Pt3PdGe2Si2 [Pm] (+3% biaxial strain in the (001) plane) was studied in SevenNet-0 (machine-learned potential), where its average volume per atom equals 16.5 Å^3/atom.
AlSb₂Sc [P4/mmm] was studied in SevenNet-l3i5 (machine-learned potential), where its average volume per atom equals 25.3 Å^3/atom.